Simulation summary

[PBEsol on r2SCAN geometries] Na on Ta's site in amorphous Ru50Ta50, mean over sites (remark: the same calculation in r2SCAN missed its lab check; a learned potential made the glass; some hops differ from the host atom's; only 1 site gave a value; sites were chosen for an easy hop of the host's atom): excess activation energy of vacancy-mediated hopping over Ta's own (hop barrier difference less vacancy binding) = -0.95 eV
[RPBE on r2SCAN geometries] amorphous Cu50Ta50 with one Ta atom replaced by Ti, averaged over sites (remark: the same calculation in r2SCAN missed its lab check; a learned potential made the glass; only 2 sites gave a value; sites were chosen for an easy hop of the host's atom): excess activation energy of vacancy-mediated hopping over Ta's own (hop barrier difference less vacancy binding) = -0.32 eV
[RPBE on r2SCAN geometries] amorphous Ta4N5 with one Ta atom replaced by Pt, averaged over sites (remark: not checked against measurements; a learned potential made the glass; other atoms move most in some hops; some hops don't start from their lowest state; some hops differ from the host atom's; sites were chosen for an easy hop of the host's atom): excess activation energy of vacancy-mediated hopping over Ta's own (hop barrier difference less vacancy binding) = 0.22 eV
[PBEsol on r2SCAN geometries] amorphous TaN with one Ta atom replaced by Re, averaged over sites (remark: not checked against measurements; a learned potential made the glass; other atoms move most in some hops; some hops differ from the host atom's; sites were chosen for an easy hop of the host's atom): excess activation energy of vacancy-mediated hopping over Ta's own (hop barrier difference less vacancy binding) = -0.21 eV
[RPBE on r2SCAN geometries] Mo on Ta's site in amorphous Ir45Ta55, mean over sites (remark: the same calculation in r2SCAN missed its lab check; a learned potential made the glass; only 2 sites gave a value; sites were chosen for an easy hop of the host's atom): excess activation energy of vacancy-mediated hopping over Ta's own (hop barrier difference less vacancy binding) = 0.83 eV
[PBEsol on r2SCAN geometries] amorphous Ta50Si20N30 with one Ta atom replaced by Si, averaged over sites (remark: not checked against measurements; a learned potential made the glass; some hops differ from the host atom's; some hops end in hardly any well; only 2 sites gave a value; sites were chosen for an easy hop of the host's atom): excess activation energy of vacancy-mediated hopping over Ta's own (hop barrier difference less vacancy binding) = -1.47 eV
[PBEsol on r2SCAN geometries] amorphous Ta36Si14N50 with one Ta atom replaced by In, averaged over sites (remark: not checked against measurements; a learned potential made the glass; other atoms move most in some hops; some hops differ from the host atom's; only 1 site gave a value; sites were chosen for an easy hop of the host's atom): excess activation energy of vacancy-mediated hopping over Ta's own (hop barrier difference less vacancy binding) = -1.40 eV
[PBEsol on r2SCAN geometries] amorphous Ru50Ta50 with one Ta atom replaced by Rh, averaged over sites (remark: the same calculation in r2SCAN missed its lab check; a learned potential made the glass; only 2 sites gave a value; sites were chosen for an easy hop of the host's atom): excess activation energy of vacancy-mediated hopping over Ta's own (hop barrier difference less vacancy binding) = 0.62 eV